Calculated properties

DFT (r2SCAN) predicts that Ag<sub>4</sub>Au<sub>4</sub>Al in #139 has a ρλ product along the least favorable axis of 12.2 ×10⁻¹⁶ Ω m².